First-principles data

With a mean-field microkinetic model on optB88-vdW//rev-vdW-DF2 (worse than guessing on published processes), we obtain for thermal atomic layer deposition of CoSi on the Co/Si-terminated (100) surface of CoSi by sequential exposure to Co(acac)2, Si2Cl6 and H2 (doses: 10 Pa for 2 s then 100 Pa for 10 s then 100 Pa for 10 s, with 5 s purges, acac: acetylacetonate) (remark: this model missed its lab check; growth from the precursor alone may be false; the model has no sink for the precursor's carbon, so any that stays limits growth; some by-products' volatility is assumed; no growth of CoSi, with solid SiC favoured; that may be false, as this functional puts deposition too far uphill) a net Co GPC at 200 °C of 0.00 atoms/nm² and a net Si GPC at 200 °C of 0.00 atoms/nm². Calculations on thermal ALD of CoSi2 on Si-terminated CoSi2(111) using CoCl2(TMEDA) followed by SiH3N(CH3)2 (doses: 10 Pa for 2 s then 100 Pa for 10 s, with 5 s purges, tmeda: tetramethylethylenediamine) with a mean-field microkinetic model on optB88-vdW//rev-vdW-DF2 (worse than guessing on published processes) (remark: this model missed its lab check; growth from the precursor alone may be false; the precursor already loosens a ligand as it lands; the model has no sink for the precursor's carbon, so any that stays limits growth; some by-products' volatility is assumed; saturation is unsure, as dense layers rebuild the surface; no growth of CoSi2, with solid C favoured; that may be false, as this functional puts deposition too far uphill) yield a net Co GPC at 100 °C of 0.00 atoms/nm² and a net Si GPC at 100 °C of 0.00 atoms/nm².